Computed values

crystal  space group  case  theory  result
CoSi$_{2}$  -  (111)-oriented film, thickness ≈ 9 Å, Ta substituted for the outermost Si  DFT-PBE  E$_{vac}$ − E$_{F}$ 3.7 eV
ordered MgS$_{0.5}$Se$_{0.5}$  R$\bar{3}$m, #166  -  MACE-MPA-0 (machine-learned potential)  V/N 19 Å³/atom
Cs2SnI6  Fm-3m  Ga substituting for Sn, 1 in 4  PET-MAD-S 1.6 (machine-learned potential)  substitutional energy 0.7 eV
NiO$_{8}$ICl  R3, #146  -  DFT-r2SCAN  CBM effective mass 0.80 m_e